With r2SCAN+rVV10, we obtain for AlYSe3 (space group Pm, monoclinic) a C11 of 49.6 GPa, a C12 of 12.6 GPa, a C13 of 15.9 GPa, a C22 of 108 GPa, a C23 of 16.3 GPa and a C33 of 61.1 GPa.
Calculations on TaRuSb (space group F-43m) with r2SCAN yield an energy above hull (E_hull) of 0.0 meV atom⁻¹, an E_coh per atom of 6.06 eV per atom, a density ρ of 11.51 g/cm3 and a formation energy per atom including spin-orbit coupling of -0.461 eV per atom.
With r2SCAN, we obtain for Sn7Rh2Sr3 (space group Cmmm, orthorhombic) a C_abs/V of a small sphere in water (400–700 nm) of 20 μm²/μm³ and a C_abs/V of a small sphere in water (700–1350 nm) of 6.3 μm²/μm³.
Calculations on Ru5Hf2SiB2 (space group P4/mbm, tetragonal) with r2SCAN yield a shear modulus μ of 142 GPa, a Young's modulus (Y) of 363 GPa, a Poisson's ratio ν of 0.28, a density ρ of 11.7 g/cm3, a K of 270 GPa and an elastic anisotropy index Aᵁ of 0.13.
With r2SCAN+U shifted to the HSE06 gap, we obtain for Co2Sr3O4Cl2 (space group I4/mmm, tetragonal) a no(589 nm) of 2.03 and an index of refraction for c-polarized light (589 nm) of 1.99.
With r2SCAN+rVV10, we obtain for Na4LiCe3Se8 (space group R-3m) an atomic volume of 26 A^3/atom.
Calculations on CuRaLiF6 (space group P312, trigonal) with r2SCAN yield a splitting between the top valence band and the next same-spin band of 0.00 eV.
Calculations on Sc6Co2Te (space group Immm) with r2SCAN yield a net spin moment of 0.0 μB per atom.
Calculations on NbSi (space group Cmcm, orthorhombic) with r2SCAN yield an imaginary part of the interband dielectric function at 3 eV of 14 and an imaginary part of the interband dielectric function at 5 eV of 12.
Calculations on Al2CoHf6 (space group P-62m, hexagonal) with r2SCAN (remark: metallic, and in good metals electrons carry most of the heat) yield a B/G ratio of 1.77, a speed of longitudinal sound waves of 4.39 km/s, a shear-wave speed cs of 2.49 km/s, an average sound speed v_avg of 2.77 km/s, a θ_Debye of 307 K and an amorphous limit of the lattice thermal conductivity of 0.72 W/m-K.
With r2SCAN+rVV10, we obtain for LaSr5Te6 (space group C2/m, monoclinic) a centroid of the occupied Te 5p PDOS (EF = 0) of -3.72 eV.
Calculations on Ga2Ir2FeMnTi2 (space group P-4m2, tetragonal) with r2SCAN yield a first-neighbor distance r(Ti–Fe) of 2.58 Å, a first-neighbor distance r(Ti–Ir) of 2.58 Å, a first-neighbor distance r(Fe–Ga) of 2.61 Å, a first-neighbor distance r(Ir–Ga) of 2.61 Å and a first-neighbor distance r(Mn–Ga) of 2.66 Å.